Computed values

crystal & case & functional & remark & result \\
\hline
amorphous In-Ga-Zn oxide (In:Ga:Zn = 3:2:1) & O atom (bonded to 2 In and 2 Zn; 3.10 Å from the defect) at interstitial H (charge -1; as H on metal; nearest metals In at 1.8 Å, In at 1.9 Å, In at 2.7 Å, In at 3.0 Å and Zn at 3.2 Å) & LAK on r²SCAN geometries & such values missed their lab check; a learned potential made the glass; usually not the lowest form at this charge & quadrupole coupling C_Q of ¹⁷O 2.71 MHz \\
amorphous InGaZnO_x (In/Ga/Zn molar ratio 1/3/6) & O atom (bonded to 2 Ga and 1 Zn; 3.93 Å from the defect) at an O vacancy holding one H (charge +1; as H on metal; the missing O was bonded to 1 In, 1 Ga and 2 Zn; nearest metals Zn at 1.9 Å, Zn at 2.0 Å, Ga at 2.4 Å, In at 2.4 Å and Zn at 2.9 Å) & HSE06 on r²SCAN geometries & such values missed their lab check; a learned potential made the glass & quadrupole coupling C_Q of ¹⁷O 4.81 MHz \\
amorphous In-Ga-Zn oxide (In:Ga:Zn = 10:1:1) & O atom (bonded to 3 In; 2.93 Å from the defect) at an O vacancy with one H 2.1 Å away (charge -1; as H on metal; the missing O was bonded to 3 In and 1 Zn; the metals nearest to the vacant site are In at 1.6 Å, In at 1.8 Å, Zn at 2.4 Å, In at 2.8 Å and In at 3.5 Å) & LAK on r²SCAN geometries & such values missed their lab check; a learned potential made the glass; it may ionize in a larger cell; metals trap two of the electrons, and in HSE06 such forms are almost never as stable as charge +1; the sign means little, as η is near 1 & quadrupole coupling C_Q of ¹⁷O 2.85 MHz \\
amorphous Ga-Zn oxide (Ga:Zn = 1:5) & O atom (bonded to 1 Ga and 3 Zn; 3.00 Å from the defect) at an O vacancy holding one H (charge -1; as H on metal; the missing O was bonded to 2 Ga and 1 Zn; nearest metals Ga at 1.4 Å, Ga at 1.6 Å, Zn at 1.7 Å, Zn at 3.2 Å and Zn at 3.3 Å) & r²SCAN & such values missed their lab check; a learned potential made the glass; it may ionize in a larger cell; metals trap two of the electrons, and in HSE06 such forms are almost never as stable as charge +1 & quadrupole coupling C_Q of ¹⁷O -1.94 MHz; field-gradient asymmetry η 0.50 \\
amorphous InGaZnO_x (In/Ga/Zn molar ratio 5/1/6) & O atom (bonded to 3 In and 1 Zn; 3.06 Å from the defect) at an O vacancy holding one H (charge -1; as H on metal; the missing O was bonded to 2 In and 2 Zn; nearest metals Zn at 1.8 Å, In at 1.9 Å, In at 1.9 Å, Zn at 2.5 Å and Zn at 3.1 Å) & HSE06 on r²SCAN geometries & such values missed their lab check; a learned potential made the glass; the structure isn't a minimum in HSE06; metals trap two of the electrons, and in HSE06 such forms are almost never as stable as charge +1 & quadrupole coupling C_Q of ¹⁷O -2.18 MHz \\
In-Ga-O in the amorphous phase (In:Ga at. ratio 2:1) & O atom (bonded to 2 In and 1 Ga; to 3 In and 1 Ga without the defect; 2.55 Å from the defect) at interstitial H (charge -1; as H on metal; nearest metals In at 1.7 Å, In at 2.7 Å, In at 2.9 Å, In at 3.3 Å and In at 3.4 Å) & r²SCAN & such values missed their lab check; a learned potential made the glass; usually not the lowest form at this charge; includes a lasting rearrangement of the glass & quadrupole coupling C_Q of ¹⁷O -4.75 MHz; field-gradient asymmetry η 0.27 \\
amorphous In-Zn oxide (In:Zn = 1:5) & O atom (bonded to 3 In and 1 Zn at 1.96 to 2.31 Å), defect-free, quenched sample 3 & r²SCAN & such values missed their lab check; a learned potential made the glass & quadrupole coupling C_Q of ¹⁷O 1.79 MHz; field-gradient asymmetry η 0.61 \\
amorphous In-Ga oxide (In:Ga = 1:2) & O atom (bonded to 4 In at 2.13 to 2.34 Å), defect-free, quenched sample 6 & HSE06 on r²SCAN geometries & such values missed their lab check; a learned potential made the glass & quadrupole coupling C_Q of ¹⁷O -3.22 MHz \\